Computed values

hybrid DFT (HSE06) gives an As-on-Se substitution (As_Se) in Tl2MgSiSe4 in I-42m, #121 (1 of 16 replaced) (remark: doubtful: it includes the strain energy of another functional's geometry) an energy of substitution of 2.29 eV.
DFT (LDA) gives the (0 0 1) facet of BaCuAs (barium copper arsenide) in P2_13, #198 (16.5 Å thick film) an ionization energy of 3.21 eV.
DFT-PBEsol gives ordered MgGeSe0.5STe1.5 in Cm, #8 a formation energy from the elements of -0.36 eV atom⁻¹.
HSE12s gives Zr4Co7Ge6 (zirconium cobalt germanide) in Im-3m, #229 a DOS within ~0.4 eV of E_F of 0.547 states/eV per atom.
rSCAN gives Si substituting for B in AlBN2 in P3m1 (1 in 9) (remark: doubtful: it includes the strain energy of another functional's geometry) an energy of substitution of 1.21 eV.
DFT (r2SCAN) predicts that Pt substituting for Zn in stannite Cu2ZnGeSe4 in I-42m (1 in 4) has an a-axis length of 5.592 Å, a c lattice constant of 11.15 Å, an average of the 4 shortest interatomic distances from the doping site of 2.456 Å and a change in cell volume per atom of 0.098 %.
r²SCAN+SOC predicts that the (11-20) facet of HfZrN (hafnium zirconium nitride) in P3m1, #156 (14.5 Å thick film) has a DOS within ~0.2 eV of E_F of 0.675 states/eV per atom.
hybrid DFT (HSE06) gives the (10-10) facet of intermetallic Mg3RhCu2 in P-3m1, #164 (7.6 Å thick film) a work function φ of 3.76 eV.
DFT (r2SCAN) gives a Zr-on-Ca substitution (Zr_Ca) in CaAl2O4 (calcium aluminum oxide) in P2_1/m, #11 (1 of 4 replaced) a theoretical largest energy gap near the Fermi level of 3.944 eV and a theoretical HOMO-LUMO gap of 0.959 eV.
hybrid DFT (HSE06) gives the (1 1 0) facet of Cs2TaBr6 (cesium tantalum bromide) in Fm-3m, #225 (7.5 Å thick film) a work function φ of 3.81 eV.
HSE06+D3 predicts that As4Se3SBr4 in Cm, #8 has an average nearest-neighbor distance around S (CN = 3) of 2.437 Å and an average nearest-neighbor distance around Se (CN = 3) of 2.579 Å.
hybrid DFT (HSE06) predicts that the (1 1 0) facet of intermetallic Fe5CoPt4 in Pmmm, #47 (6.5 Å thick film) (remark: doubtful: the run may have ended in a false, metastable or unconverged electronic or spin state) has a DOS within ~0.2 eV of E_F of 0.276 states/eV per atom, a spin polarization near E_F of -11.79 % and a maximum site-projected spin moment of 3.630 μ_B.
vdW-DF-C09 predicts that the (1 1 0) facet of intermetallic Sc5Pt4Ga in P4/mmm, #123 (7.0 Å thick film) (remark: doubtful) has a DOS within ~0.2 eV of E_F of 0.622 states/eV per atom.
DFT (r2SCAN) predicts that Nb2ZrVB3 (niobium zirconium vanadium boride) in Cm, #8 has a V/N of 13.6 Å^3/atom.
BEEF-vdW predicts that the (1 0 1) facet of BaRh2Ge2 (barium rhodium germanide) in I4/mmm, #139 (7.9 Å thick film) has a work function φ of 4.05 eV.
rMS-RPBEl gives a Cl-on-Te substitution (Cl_Te) in Hf3S3Se2Te in P3m1, #156 (1 of 4 replaced) (remark: doubtful: it includes the strain energy of another functional's geometry) an energy of substitution of -0.81 eV.